Simulation summary

InRh2Te (space group P21/c), (011) slab by r2SCAN -> surface energy 1.01 J/m²
Fe2GeSi (space group P4/mmm), (110) slab, non-spin-polarized by r2SCAN -> surface energy 1.39 J/m²
BrCl2K3 (space group P-3m1), (10-12) slab by r2SCAN -> surface energy 0.14 J/m²
C3HfTa2 (space group Immm), (105) slab by r2SCAN+rVV10 -> surface energy 2.62 J/m²
Ca2Al2O5 (space group Ima2), (211) surface by r2SCAN -> surface energy 1.60 J/m²
Pb4Sn11TaTe16 (space group Cm), (111) slab by r2SCAN+rVV10 -> surface energy 0.37 J/m²
Be17Zr2 (space group R-3m), (02-21) slab by r2SCAN+rVV10 -> surface energy 3.00 J/m²
Cr3C2 (space group Pnma), (101) surface, no spin by PBEsol -> surface energy 2.96 J/m²
RuSb2Zr5 (space group Pbcn), (010) slab by PBEsol -> surface energy 1.36 J/m²
CsCl-type SbY, (321) slab by r2SCAN+rVV10 -> surface energy 0.47 J/m²
Au2NaSb2 (space group C2/m), (20-1) slab by r2SCAN+rVV10 -> surface energy 0.41 J/m²
Ag8AuCd3Ge4Se4Te12 (space group Cm), (11-1) slab by r2SCAN+rVV10 -> surface energy 0.44 J/m²
Ag8In7IrSe8Te8 (space group C2), (041) slab by r2SCAN+rVV10 -> surface energy 0.45 J/m²
double perovskite O6Sr2TaY, (10-1) slab by r2SCAN -> surface energy 1.26 J/m²
CsCl-type OsSi, (211) slab by r2SCAN -> surface energy 2.20 J/m²
Ta3Ru4Cu (space group Im-3m), (321) surface by r2SCAN -> surface energy 2.86 J/m²
BGeTa4 (space group P4/mcc), (101) slab by r2SCAN -> surface energy 2.92 J/m²
IrSiTa (space group Pnma), (112) slab by r2SCAN -> surface energy 2.42 J/m²
Nb4SiTe4 (space group Pbam), (110) surface by r2SCAN+rVV10 -> surface energy 0.16 J/m²
Nb2O3 (space group C2/c), (310) slab by r2SCAN -> surface energy 1.81 J/m²
D019 Ti3In (space group P63/mmc), (30-31) surface by r2SCAN -> surface energy 1.86 J/m²
CoSc2Zr (space group Pnma), (110) slab, non-spin-polarized by r2SCAN -> surface energy 1.64 J/m²
Zn8AlSi7Sb16 (space group I-4), (105) surface by r2SCAN -> surface energy 0.65 J/m²
As3MgRh6Si (space group P-6m2), (30-31) slab by r2SCAN -> surface energy 1.54 J/m²
Cu4MgSr (space group F-43m), (100) slab by r2SCAN -> surface energy 0.84 J/m²
CuAuInAlSe4 (space group I-4), (102) surface by r2SCAN+rVV10 -> surface energy 0.47 J/m²
Ga2TiZn (space group P4/mmm), (111) slab by r2SCAN+rVV10 -> surface energy 1.47 J/m²
As4NaPd6 (space group P-6m2), (10-11) slab by r2SCAN -> surface energy 0.68 J/m²
O6Sr3W (space group P21/c), (11-1) slab by r2SCAN -> surface energy 0.99 J/m²
RhSbTe (space group P213), (110) slab by r2SCAN+rVV10 -> surface energy 1.37 J/m²
YAl31Sb16P16 (space group C2), (210) surface by r2SCAN -> surface energy 0.78 J/m²
Au2BaBi2 (space group P21/m), (11-2) slab by r2SCAN -> surface energy 0.41 J/m²